First-principles data

Ti3Mo3Al11Ga intermetallic [Cm, no. 8], far pair / r2SCAN meta-GGA / minimum distance between the two gallium atoms 4.765 angstrom